AgHg2BS4 in Pmn21, electrons | HSE06 + SOC | Seebeck coefficient α for a doping density of 1e+18/cm³ at 600 K -359 μV/K | Seebeck coefficient α for a doping density of 1e+19/cm³ at 600 K -175 μV/K | Seebeck coefficient α for a doping density of 1e+20/cm³ at 600 K -56 μV/K
LiNbWO6 in P-421m, electrons | r²SCAN + SOC | Seebeck coefficient α for a doping density of 1e+18/cm³ at 600 K -810 μV/K | Seebeck coefficient α for a doping density of 1e+19/cm³ at 600 K -612 μV/K | Seebeck coefficient α for a doping density of 1e+20/cm³ at 600 K -414 μV/K | Seebeck coefficient α for a doping density of 1e+21/cm³ at 600 K -219 μV/K
NaI·2H2O in P-1, hole carriers | r²SCAN + SOC | Seebeck coefficient α for a doping density of 1e+18/cm³ at 600 K 775 μV/K | Seebeck coefficient α for a doping density of 1e+19/cm³ at 600 K 576 μV/K | Seebeck coefficient α for a doping density of 1e+20/cm³ at 600 K 378 μV/K | Seebeck coefficient α for a doping density of 1e+21/cm³ at 600 K 175 μV/K
TiSnO4 in I41md, hole carriers | r²SCAN + SOC | Seebeck coefficient α for a doping density of 1e+18/cm³ at 600 K 657 μV/K | Seebeck coefficient α for a doping density of 1e+19/cm³ at 600 K 459 μV/K | Seebeck coefficient α for a doping density of 1e+20/cm³ at 600 K 265 μV/K | Seebeck coefficient α for a doping density of 1e+21/cm³ at 600 K 100 μV/K